Calculated properties

Formula	Space group	Case	Method	Remark	Result
amorphous InGaZnO4 with a low mass density of 5.24 g cm⁻³	-	O atom (bonded to 2 Ga and 1 Zn; to 2 Ga and 2 Zn without the defect; 2.82 Å from the defect) at interstitial H (charge +1; as a hydroxyl; nearest metals Ga at 2.4 Å, Ga at 2.5 Å, Zn at 2.9 Å, Zn at 3.1 Å and Ga at 3.2 Å)	DFT (r2SCAN)	not checked against measurements; a learned potential made the glass; without the cell's charged background, about 0.2 eV higher per unit of positive charge; with the core hole its sign may differ	initial-state O 1s binding-energy shift (relative to its element's mean in the defect-free film) 0.14 eV; initial-state O 1s binding-energy shift (relative to the same atom without the defect) -0.21 eV
YAl3N4	Cm	Mo on Y's site, an ordered alloy	hybrid DFT (HSE06)	less sure for a partly filled d or f shell; the host's gap may be too narrow	transition level above valence band (+3/+2) 1.01 eV; transition level below conduction band (+3/+2) 2.73 eV; transition level above valence band (+2/+1) 1.92 eV; transition level below conduction band (+2/+1) 1.82 eV; transition level above valence band (+1/0) 2.89 eV; transition level below conduction band (+1/0) 0.85 eV
Ni_5 on clean distorted-cubic TaN(100)	-	lowest form found, unreacted with the surface	r2SCAN+rVV10	this method missed its lab check; the slab's magnetism may be an artefact; a soft, vacancy-free slab, unlike the real crystal	binding energy per atom against isolated adatoms (positive if bound) 0.69 eV; energy to detach one atom as an isolated adatom 0.95 eV; energy per atom relative to the bulk metal 0.99 eV; binding energy per atom against free atoms (positive if bound) 3.85 eV; energy to split into adsorbed clusters of 3 and 2 atoms 0.70 eV
bare TiN(100)	-	C atom (in C5H9O2; bonded to 2 O and C) of reacted tBuCOOH (split into C5H9O2 (on Ti) and H (on Ti)), coverage 0.86 per nm²	PBEsol ΔSCF on r2SCAN+rVV10 geometries	its lab check passed, but had no case like this; other products may be lower	core-level C 1s binding energy (from the Fermi level, calibrated to one measured line) 287.36 eV
H/Si0.5Ge0.5(100)-(2×1) (two H per dimer, one on each atom)	-	reaction Ge-H* + Ge2H6 → Ge-GeH2(GeH3)* + H2, 1.22 nm² cell	HSE06-D3(BJ)//r2SCAN+rVV10	not checked against measurements; one random arrangement of the alloy	reaction energy (from the separated reactants to the adsorbed products) -0.80 eV; reaction energy (from the separated reactants to the separated products) -0.72 eV; desorption energy of the gaseous product 0.07 eV
wurtzite AlN:Y with 8.33% cation substitution and Y columns running along the c axis	-	stress-free, Al44Y4N48 cell, single domain	DFT (r2SCAN)	the same calculation in r2SCAN+rVV10 missed its lab check	piezoelectric constant d33 5.6 pm/V; piezoelectric constant d31 -2.4 pm/V; piezoelectric constant d15 -3.3 pm/V; piezoelectric constant d33,f of a clamped film (along c) 4.18 pm/V
Ru(CH2C(CH)CH2) adsorbed on Ru(0001) precovered with 11.8 O per nm²	-	1.02 nm² cell	rev-vdW-DF2	-	net Bader charge on the adsorbate 0.44 e; work function change on adsorption -1.29 eV; highest harmonic wavenumber of the adsorbate 3146 cm-1
stack of SiO2 on Si3N4 (model 2)	-	interface 1	hybrid DFT (HSE06)	one small model of the interface; this method missed its lab check	valence band offset (VBM of amorphous Si3N4 less that of amorphous SiO2) 2.75 eV; conduction band offset (CBM of amorphous SiO2 less that of amorphous Si3N4) 0.28 eV